With MACE-MPA-0 (machine-learned potential), we obtain for the (110) surface plane of AgBr₃Mn (C2/m) (t_film = 11.5 Å) a surface energy of 0.1 J/m2.
Calculations on Pb substituting for In (site 6 of 7) in In7GaAs6Sb2 (Pm) (1 in 14) with r2SCAN+rVV10+SOC (remark: doubtful: it includes the strain energy of another functional's geometry) yield a substitution energy of 1.3 eV.
With PBEsol, we obtain for the (110) surface plane of GeHgSb₂ (I-42d) (t_film = 9.0 Å) a density of states within about 0.2 eV of the Fermi level of 0.105 states/eV per atom.
Calculations on the (001) surface plane of Al₈In (I4/mmm) (t_film = 4.0 Å) with r2SCAN yield a work function of 4.5 eV.
Calculations on Al₄GaInN₂P₄ (Cm) with r2SCAN yield a mean electron effective mass of 0.20 m_e.
Calculations on Co₄Mn (I4/m) with MEAM (force field) yield a shear modulus (Hill average) of 73.85 GPa, a Young's modulus (Hill average) of 196.0 GPa, an elastic constant C11 of 274.1 GPa, an elastic constant C12 of 141.5 GPa, an elastic constant C13 of 151.7 GPa and an elastic constant C33 of 263.4 GPa.
With PBEsol, we obtain for substitutional Sb on the As site (site 3 of 5) in Al₂As₅B₄P (Cm) (on 1 of 15 sublattice sites) a substitution energy of 0.9 eV.
Calculations on CoPd₂ (C2/m) with MEAM (force field) yield a volume of 14 Å³/atom.
Calculations on substitutional Ta on the Hf site (site 2 of 2) in Hf₂N₄VZr (R3m) (on 1 of 8 sublattice sites) with r2SCAN (remark: doubtful: the cells may differ in a second way, such as a distortion that only some of them made, so their differences needn't come from the stated change) yield a density of states within about 0.4 eV of the Fermi level of 0.354 states/eV per atom.
Calculations on the (100) surface of SrCuRhSb2 (P4/nmm) (6.8 Å film) with r2SCAN yield a calculated band gap of 0.0 eV.
Calculations on Bi₅O₁₄Sb₃ (P-1) with r2SCAN yield a formation energy of -1.4 eV/atom.
Calculations on the (100) surface plane of Cr₂MnV (I4/mmm) (t_film = 8.0 Å) with r2SCAN yield a calculated band gap of 0.0 eV.
With PBEsol, we obtain for CaNiP₂Pd (I-4m2) a formation energy of -0.9 eV/atom.
Calculations on substitutional Ca on the La site in double perovskite FeLaNaO₆W (on 1 of 4 sublattice sites) with r2SCAN yield a substitution energy of 1.1 eV.
With HSE06, we obtain for C₅Nb₂Ta₈ (P-1) a density of states within about 0.4 eV of the Fermi level of 0.220 states/eV per atom.
Calculations on a (100)-cut slab of CuSb₂Yb (thickness ~13 Å, Lu replacing the outermost Yb atoms) with HSE06 yield a calculated band gap of 0.0 eV.
Calculations on Ge substituting for Ga in Ba2GaSn6 (Fm-3m) (1 in 4) with HSE06 yield a substitution energy of 0.4 eV.
With r2SCAN, we obtain for substitutional Co on the Ru site in Ba₂LaO₆Ru (P-1) (on 1 of 4 sublattice sites) (remark: not the ground state) a substitution energy of 2.0 eV.
Calculations on a two-dimensional (2D) nanosheet of Hf₃S₂Se₆Ta (P2/m) (1 ML) with HSE06+D3(BJ) yield a work function of 5.0 eV.
Calculations on substitutional Hf on the Ti site in InIr₂Ti (I4/mmm) (doped with 12.5% hafnium) with MS-PBEl yield a density of states within about 0.4 eV of the Fermi level of 0.282 states/eV per atom.
With HISS, we obtain for Ni₂P₂Sr (I4/mmm) a density of states within about 0.2 eV of the Fermi level of 0.425 states/eV per atom.
With r2SCAN, we obtain for a (111)-cut slab of MoW (thickness ~7 Å, Ta replacing the outermost W atoms) a density of states within about 0.2 eV of the Fermi level of 0.627 states/eV per atom.
Calculations on the (11-20) surface of InAl3PAs3 (R3m) (4.1 Å film) with HISS yield a calculated smallest direct gap of 3.069 eV.
With SevenNet-0 (machine-learned potential), we obtain for substitutional Se on the Sn site in antiperovskite OSnSr₃ (Pm-3m) (on 1 of 8 sublattice sites) a substitution energy of -1.0 eV.
With r2SCAN+SOC, we obtain for a neutral Cu-on-Sn antisite defect in Ag₂CuSn (P4/mmm) (supercell of 32 atoms) a density of states within about 0.4 eV of the Fermi level of 0.275 states/eV per atom.
With MACE-MPA-0 (machine-learned potential), we obtain for the (110) surface plane of CoPdTi₂ (P4/mmm) (t_film = 9.9 Å) a surface energy of 1.8 J/m2.
Calculations on AsClSe (C2/m) with rVV10 yield a formation energy of -0.5 eV/atom.
With HSEsol, we obtain for the (100) surface plane of Hf₂N₄NbZr (I-4m2) (t_film = 4.5 Å) a work function of 2.6 eV.
Calculations on CuFe₅Ni₆ (Cmmm) with SevenNet-l3i5 (machine-learned potential) yield a shear modulus (Hill average) of 61.81 GPa, a Young's modulus (Hill average) of 169.2 GPa, a Poisson's ratio (Hill average) of 0.368, a longitudinal speed of sound in a polycrystal of 5.917 km/s, a transverse speed of sound in a polycrystal of 2.701 km/s and an elastic Debye temperature of 403.3 K.
Calculations on the (100) surface plane of GaMnNi₂ (I4/mmm) (t_film = 5.6 Å) with LDA yield a work function of 4.7 eV.
Calculations on substitutional Pb on the Ti site in corundum-type titanium(III) oxide (on 1 of 16 sublattice sites) with HSE06 yield a density of states within about 0.4 eV of the Fermi level of 0.145 states/eV per atom.
Calculations on a neutral K self-interstitial in AuK₂Na₃O₄ (C2/m) (supercell of 30 atoms) with r2SCAN+D3(BJ)-ATM yield a net spin moment of the cell of 1 μB and a largest spin moment on one atom of 0.418 μB.